DFT results

* tetragonal Rh4GeP in P4/mmm, No. 123: r²SCAN width of the photon-energy range with indefinite permittivity 0.00 eV, chroma √(a*² + b*²) 6, lightness in CIE L*a*b* colour space 76, color coordinate a* -6, colour coordinate b* 0.00, lowest principal plasma energy 6.85 eV
* orthorhombic Cu2SnTe3 (copper tin telluride) in Imm2, No. 44: r2SCAN+rVV10 width of the photon-energy range with indefinite permittivity 0.00 eV, chroma √(a*² + b*²) 6, lightness in CIE L*a*b* colour space 65, color coordinate a* -3, colour coordinate b* -5, α_sol (flat surface) 63 %
* rhombohedral HgTaS2 (mercury tantalum sulfide) in R-3m, No. 166: r2SCAN+rVV10 width of the photon-energy range with indefinite permittivity 0.03 eV, chroma √(a*² + b*²) 10, lightness in CIE L*a*b* colour space 70, color coordinate a* 5, colour coordinate b* 8, lowest principal plasma energy 2.12 eV
* L12 Pd3Pb: r²SCAN width of the photon-energy range with indefinite permittivity 0.00 eV, chroma √(a*² + b*²) 3, lightness in CIE L*a*b* colour space 86, color coordinate a* 0.00, colour coordinate b* 3, lowest principal plasma energy 1.81 eV
* tetragonal TaNbW intermetallic in I4mm, No. 107: r²SCAN width of the photon-energy range with indefinite permittivity 0.00 eV, chroma √(a*² + b*²) 2, lightness in CIE L*a*b* colour space 78, color coordinate a* 1, colour coordinate b* 1, lowest principal plasma energy 6.01 eV
* tetragonal LuNi2Ge2 (lutetium nickel germanide) in I4/mmm, No. 139: r²SCAN width of the photon-energy range with indefinite permittivity 0.00 eV, chroma √(a*² + b*²) 4, lightness in CIE L*a*b* colour space 69, color coordinate a* 4, colour coordinate b* -1, lowest principal plasma energy 4.55 eV
* C15 CaNi2 in Fd-3m: r²SCAN width of the photon-energy range with indefinite permittivity 0.00 eV, chroma √(a*² + b*²) 12, lightness in CIE L*a*b* colour space 80, color coordinate a* -2, colour coordinate b* 12, lowest principal plasma energy 3.30 eV
* rhombohedral Sn4As3 (tin arsenide) in R-3m, No. 166: r2SCAN+rVV10 width of the photon-energy range with indefinite permittivity 0.00 eV, chroma √(a*² + b*²) 2, lightness in CIE L*a*b* colour space 90, color coordinate a* -1, colour coordinate b* -1, lowest principal plasma energy 3.87 eV
* Ba3Ge5 in Cmcm: r²SCAN width of the photon-energy range with indefinite permittivity 0.00 eV, chroma √(a*² + b*²) 4, lightness in CIE L*a*b* colour space 69, color coordinate a* -4, colour coordinate b* -1, lowest principal plasma energy 2.10 eV
* tetragonal Sr2Bi intermetallic in I4/mmm, No. 139: r2SCAN+rVV10 width of the photon-energy range with indefinite permittivity 0.06 eV, chroma √(a*² + b*²) 12, lightness in CIE L*a*b* colour space 66, color coordinate a* -1, colour coordinate b* -12, α_sol (flat surface) 66 %
* hexagonal ZnAl intermetallic in P6_3/mmc, No. 194: r²SCAN width of the photon-energy range with indefinite permittivity 0.00 eV, chroma √(a*² + b*²) 1, lightness in CIE L*a*b* colour space 95, color coordinate a* 0.00, colour coordinate b* -1, lowest principal plasma energy 8.95 eV
* hexagonal Li4Zn5Si3 (lithium zinc silicide) in P-6m2, No. 187: r2SCAN+rVV10 width of the photon-energy range with indefinite permittivity 0.00 eV, chroma √(a*² + b*²) 3, lightness in CIE L*a*b* colour space 82, color coordinate a* -3, colour coordinate b* -2, lowest principal plasma energy 3.53 eV